We ran transition-state theory on r2SCAN+rVV10 on the etch step (*Si)2(*SiH)SnH + HCl(g) → (*Si)2SnHCl + *SiH2 (HCl breaking the Sn-Si dimer bond; Sn in place of the reacting Si atom) on silicon (100) surface in the 2×1 reconstruction with one hydrogen atom at each end of every dimer (1.18 nm² cell) (remark: this method missed its lab check on barriers) and found that its log10 of the rate of crossing the barrier in s⁻¹ (from the gas at 1 Torr, per free site, 25 °C) is -13.4, its log10 of the rate of crossing the barrier in s⁻¹ (from the gas at 1 Torr, per free site, 250 °C) is -6.2, its log10 of the rate of crossing the barrier in s⁻¹ (from the gas at 1 Torr, per free site, 600 °C) is -2.3 and its log10 of the rate constant of crossing the barrier in s⁻¹ (from the adsorbed state, 25 °C) is -6.9.
We ran transition-state theory on rev-vdW-DF2//r2SCAN+rVV10 on the etch step (*O)3GeF + HF(g) → (*O)2GeF2 + *OH (HF breaking the Ge-O back bond; Ge in place of the reacting Si atom) on (101) surface of α-cristobalite SiO2 with a single-silanol density of 4.9 nm⁻² (1.63 nm² cell) (remark: r2SCAN+rVV10 missed its lab check on barriers; a lower path may exist) and found that its log10 of the rate of crossing the barrier in s⁻¹ (from the gas at 1 Torr, per free site, 25 °C) is -9.0, its log10 of the rate of crossing the barrier in s⁻¹ (from the gas at 1 Torr, per free site, 250 °C) is -4.2, its log10 of the rate of crossing the barrier in s⁻¹ (from the gas at 1 Torr, per free site, 600 °C) is -1.5, its log10 of the rate constant of crossing the barrier in s⁻¹ (from the adsorbed state, 25 °C) is -8.9, its log10 of the rate constant of crossing the barrier in s⁻¹ (from the adsorbed state, 250 °C) is 0.1 and its log10 of the rate constant of crossing the barrier in s⁻¹ (from the adsorbed state, 600 °C) is 4.9.